crystal & symmetry & theory & mean atomic volume [Å3/atom] \\
\hline
Y(SeO4)Cl & C2/m & r²SCAN & 16.0 \\
trigonal Am1 Cr1 O6 Te1 & P3̄1c & r2SCAN+U & 13.0 \\
Cr-Mn-Fe compound Cr$_2$MnFe & No. 216 & r²SCAN & 12.6 \\
Na$_2$CuRhCl$_6$ (sodium copper rhodium chloride) & No. 146 & r²SCAN & 20.8 \\
UP2O8Cl & C2/m & r²SCAN & 17.1 \\
Ho-Ni-Sn compound HoNiSn & No. 62 & r²SCAN & 19.9 \\
La-Au-Al compound LaAu$_2$Al$_4$ & No. 62 & r²SCAN & 19.1 \\
MgIn2Sn2 & P4/mbm & r²SCAN & 27.1 \\